When Mo(NtBu)2(NMe2)2 adsorbed on Si0.5Ge0.5(100)-(2×1), with one H on each dimer atom (coverage 0.41 per nm², intact) is calculated with r2SCAN+rVV10 (remark: one random arrangement of the alloy), the shortest adsorbate-surface H(ads)···Ge(surf) contact (non-bonded) is 3.07 Å.